DFT results

At the HSEsol level, In4Te2SeS (space group P3m1, trigonal) (remark: doubtful: the step to a band edge, which was taken from another method's bands, may not hold here) shows a computed bandgap of 0.5 eV.
At the PET-OMAD-S (machine-learned potential) level, Si8C7Ge (space group Pm) shows a bulk modulus of 184 GPa.
According to GGA-PBE, Mo3ReS8 (space group P-6m2, hexagonal) has an average DOS within approximately ±0.4 eV of the Fermi level of 0.255 states/eV per atom.
At the GGA-PBEsol level, HfZr3O8 (space group Amm2) (-3% biaxial strain in the (001) plane, other dimensions held) shows a computed E_g^dir of 4.305 eV.
At the r2SCAN meta-GGA level, GeSi5 (space group P3m1, trigonal) shows an elastic Debye temperature θ_D of 583.0 K.
At the r2SCAN meta-GGA level, Ti6AlSiC4 (space group P-6m2, hexagonal) (+3% equibiaxial strain in (0001), other strain components zero) shows an energy difference ΔE with respect to the unstrained lattice of 29.40 meV/atom and a ⟨σ_∥⟩ (tension positive) of 12.14 GPa.
At the GGA-PBEsol level, Na2VO3 (space group Cmc2_1, orthorhombic) shows a mean atomic volume of 14 Å³ per atom.
According to GGA-PBEsol, α-lithium gallate (under uniaxial strain of -1.5% in the [0001] direction, other dimensions fixed) has an energy difference ΔE with respect to the unstrained lattice of 1.591 meV/atom and a σ_uniaxial (tensile > 0) of -3.291 GPa.
According to PET-MAD-S 1.6+D3(BJ) (machine-learned potential), MgZnPF (space group P-6m2, hexagonal) has a ΔH_f of -1.5 eV atom⁻¹.
According to GGA-PBEsol, B1 aluminum nitride has a speed of sound (longitudinal, polycrystalline) of 11.75 km s⁻¹, a shear sound speed (polycrystalline) of 7.452 km s⁻¹ and an elastic Debye temperature θ_D of 1206 K. Experimentally, AlN (P63mc) has a transverse speed of sound of 6.27 km/s (typical polycrystalline ceramic, density 3.23 g/cm3). Experimentally, AlN (wurtzite, P63mc) has a longitudinal speed of sound of 10127 m/s and a Debye temperature of 1150 K.
According to SevenNet-l3i5 (machine-learned potential), Sr2ZrSnO6 (space group I4/m) has a mean atomic volume of 14 Å³ per atom.
At the DFT-LDA level, IrCo2 (space group P-3m1) (+2.4% uniaxial strain along [0001]) (remark: not the ground state) shows a mean atomic volume of 12 Å³ per atom.
At the r2SCAN meta-GGA level, Si3GeSn2 (space group F222, orthorhombic) shows a cell length a of 2.987 Å, a b-axis lattice constant of 7.233 Å, a unit cell dimension c of 22.20 Å, a ρ_calc of 5.459 g/cm3 and a mean nearest-neighbor separation of 2.644 Å.
At the r²SCAN+rVV10 level, a sheet of WTiTe4 (remark: doubtful) shows a workfunction of 5.0 eV.
According to r²SCAN+D3(BJ)-ATM, RuSe2 (space group Pa-3) has a G_VRH of 105.7 GPa, a VRH Young's modulus of 258.1 GPa, an elastic stiffness c11 of 344.3 GPa, an elastic stiffness c12 of 59.01 GPa and an elastic stiffness c44 of 86.33 GPa.
At the revPBE level, Y3GaAs4 (space group P3m1, trigonal) (at p = 8 GPa) shows a mean atomic volume of 26 Å³ per atom.
At the MACE-MPA-0 (machine-learned potential) level, Pb2CGe (space group P3m1, trigonal) shows a mean atomic volume of 25 Å³ per atom.
At the PBE+rVV10L+U level, manganese sulfide (space group R-3m, rhombohedral) (uniaxial strain ε = +0.8% along [0001]) shows a magnetic moment per atom of 0.0 Bohr magnetons per atom.
According to PBE+D3(BJ), SnMoS4 (space group Cm, monoclinic) (uniaxial strain ε = +0.8% along [010]) has a computed bandgap of 0.0 eV.
At the vdW-DF2 level, CrNbCSi (space group R3m, rhombohedral) shows an average DOS within approximately ±0.2 eV of the Fermi level of 0.788 states/eV per atom, an average Fermi velocity of 2.639 10⁵ m/s, a spin polarization around the Fermi energy of 0.12 % and a max. atomic spin moment m_s of 1.193 μB.
According to r2SCAN meta-GGA, HgCdSeTe (space group R3m, rhombohedral) (remark: doubtful: it includes the strain energy of another functional's geometry) has a ΔH_f of -0.4 eV atom⁻¹.
According to SCAN, barium stannate (space group I4/m, tetragonal) (keeping the BaTiO3 lattice) has a m_h* (harmonic average over directions) of 2.986 m₀.
According to AM05, NiCuAl5 (space group R3m, rhombohedral) has a computed bandgap of 0.0 eV.
According to GGA-PBE, MnCoPd2 (space group Pmmm, orthorhombic) has an average DOS within approximately ±0.4 eV of the Fermi level of 1.080 states/eV per atom and a max. atomic spin moment m_s of 3.713 μB.
At the GGA-PBE level, In3PAsBi (space group Pm, monoclinic) shows a computed bandgap of 0.0 eV.
According to revPBE, Co2NiIn (space group I4/mmm, tetragonal) has a magnetic moment per atom of 0.8 Bohr magnetons per atom.
At the GGA-PBE level, B2 LaMg (space group Pm-3m) (remark: without LO-TO splitting) shows a highest phonon wavenumber at q = 0 (without LO–TO splitting) of 194 cm-1.
According to PET-MAD-S 1.6 (machine-learned potential), a sheet of ZnHgBr4 has a lowest q = 0 optical phonon frequency ν_opt (minus sign if imaginary) of 36.61 cm-1.
According to PET-OMat-S (machine-learned potential), Ni3Pt2Mn (space group P4/mmm, tetragonal) has a lowest q = 0 optical phonon frequency ν_opt (minus sign if imaginary) of 67.60 cm-1.
According to GGA-PBE, ZrGeSi2O8 (space group P3, trigonal) (at p = 4 GPa) has an effective mass of electrons of 0.68 m₀.
According to GGA-PBE, MnFePt (space group I4mm, tetragonal) has a ρ_calc of 12.53 g/cm3, a mean nearest-neighbor separation of 2.605 Å, a cell length a of 2.716 Å, a unit cell dimension c of 10.99 Å and a mean bond length between the Pt site and its 12 nearest neighbours of 2.705 Å.
According to GGA-PBEsol, NbV3O8 (space group Pmmm, orthorhombic) (sheared by +3% between the [100] and [010] axes) has a mean nearest-neighbor separation of 1.928 Å, a smallest first-neighbour distance of oxygen of 1.914 Å and a longest O bond length in the first coordination shell of 1.979 Å.